With r²SCAN+rVV10, we obtain for MgCdIn₂Cl₆ (P4mm, tetragonal) a Cd 4d orbital occupancy per atom of 10, a VBM-referenced center of mass of the occupied Cd 4d partial DOS of -7.46 eV, an In 5s orbital occupancy per atom of 2.0, a VBM-referenced center of mass of the occupied In 5s partial DOS of -1.62 eV, an In 5p orbital occupancy per atom of 0.7 and a Cl 3p orbital occupancy per atom of 5.6.